{"formula": "bare Si(100), with buckled dimers (p(2×2)) versus amorphous Si3N4 with 4.3 NH2 and 4.3 NH per nm²", "case": "initial uptake of GeCl4 with no inhibitor, at 10 Pa precursor", "xc": "transition-state theory on rev-vdW-DF2//r²SCAN+rVV10 (no better than guessing on published processes)", "remark": "this method missed its lab check on sticking probabilities; first steps on ideal surfaces, not a film's selectivity; one patch of a glass that a learned potential made; the slab has a lower form; this approach missed its lab check on selectivity; uptake on bare Si may be too low", "log10 of the uptake rate on bare Si over that on Si3N4 (400 °C)": 2.0, "log10 of the uptake rate on bare Si over that on Si3N4 (500 °C)": 1.9, "log10 of the uptake rate on bare Si over that on Si3N4 (600 °C)": 1.9}